{"compound": "the transition state for diffusion of B into the Al-terminated Al3Ti(110) surface", "system": "1.4 B atoms/nm², between its most stable site up to 2.15 Å deep and that 2.15 to 5 Å deep", "method": "rev-vdW-DF2", "perpendicular height of boron measured from the outermost atoms of the clean surface [Å]": -3.14, "shortest d(B–Al) [Å]": 1.97, "shortest d(B–Ti) [Å]": 2.15, "net charge on boron (Bader partitioning) [e]": -2.47}